Computed values

Q: What does hybrid DFT (HSE06) give for hydrogen at an interstitial site near the junction of orthorhombic-phase HfO2(100) and amorphous SiO2 (0.9 Å into the amorphous SiO2 from interface 1, bonded to 1 O at charge +1, bonded to 1 Si at charge -1) (remark: one site in one model; the H stays a proton, with its electrons on the stack's own atoms; this method missed its lab check)?
A: The isotropic Hf-177 hyperfine coupling of the atom with the most spin (charge state 0) is 152.8 MHz.